DFT results

[RPBE] single tungsten atom on the (100) face of molybdenum (remark: the same calculation in r2SCAN+rVV10 missed its lab check on barriers): hopping diffusion barrier in the easiest direction = 2.140 eV, barrier for exchange with a surface atom = 1.540 eV
[r2SCAN+rVV10] a single N adatom on W(110) (remark: this method missed its lab check on barriers): hopping diffusion barrier in the easiest direction = 0.766 eV